{"compound": "NbTaO5", "space_group": "Cm", "method": "MS2", "calculated energy band gap [eV]": 2.93}
{"compound": "strontium metavanadate (010)", "space_group": "C2/m", "system": "3.6 Å slab", "method": "HISS+SOC", "calculated energy band gap [eV]": 4.60}
{"compound": "Bi2LaSb2 (001)", "space_group": "Cmcm", "system": "7.1 Å slab", "method": "HSE06", "calculated energy band gap [eV]": 0.00}
{"compound": "AlZr2C (11-20)", "space_group": "R-3m", "system": "6.6 Å slab", "method": "HSEsol", "calculated energy band gap [eV]": 0.00}
{"compound": "Zr3HfS8", "space_group": "R-3m", "method": "TPSSh", "remark": "doubtful: the step to a band edge, which was taken from another method's bands, may not hold here", "calculated energy band gap [eV]": 1.53}
{"compound": "rock-salt lead polonide (001)", "system": "13.1 Å slab", "method": "HSE06", "calculated energy band gap [eV]": 1.17}
{"compound": "LiSrP", "space_group": "Pnma", "method": "B3LYP", "calculated energy band gap [eV]": 2.38}
{"compound": "AlIn2ScN4 (11-20)", "space_group": "R3m", "system": "7.9 Å slab", "method": "WC", "calculated energy band gap [eV]": 0.00}